Simulation summary

Q: What does DFT-PBEsol give for a sheet of RuFeBr6 (+0.8% biaxial strain in its plane) (remark: doubtful)?
A: The mean distance to the nearest neighbour is 2.477 Å, the height between the outermost atoms is 2.821 Å, the shortest distance from Br to its first shell of neighbours is 2.471 Å and the longest distance from Br to its first shell of neighbours is 2.520 Å.

Task: estimate the DFT (r2SCAN) result for rutile-type nickel(II) fluoride (-1.6% biaxial strain in the (001) plane).
Answer: mean electron effective mass 2.18 m_e